Simulation summary

compound & system & theory & remark & core-level O 1s binding energy (from the vacuum level of the adsorbate-free surface, calibrated to one measured line) [eV] & core-level O 1s binding-energy shift (relative to the substrate's own line) [eV] \\
\hline
hydroxylated (-111) surface of monoclinic HfO2 with 2.3 terminal and 2.3 bridging OH groups per nm² & surface O atom (bonded to 3 Hf, and to Si of the adsorbate; 0.9 Å below the adsorbate-free surface's top heavy atom) beside intact adsorbed SiPh(OMe)3, adsorbate coverage of 0.76 per nm² & HSE06 ΔSCF on r2SCAN+rVV10 geometries & its lab check passed, but had no case like this & 535.65 & 0.46 \\